First-principles data

HSE06 run on ferroelectric orthorhombic hafnium oxide, complex formed by silicon replacing hafnium and silicon replacing hafnium, charge -1, spin 1/2, about C1 symmetry, nucleus: O with 2 Si at 1.69 to 1.81 Å and 1 Hf at 2.53 Å, 1.69 Å from the atom with the most spin (remark: this charge is never the stable one; the electron may be partly the host's own) finished: principal component of A(¹⁷O) with the smallest absolute value = -74.0 MHz, oxygen-17 hyperfine interaction tensor eigenvalue with the middle absolute value = -75.4 MHz, largest-magnitude principal value of the ¹⁷O hyperfine tensor = -98.6 MHz, A_iso^core(¹⁷O) = 4.60 MHz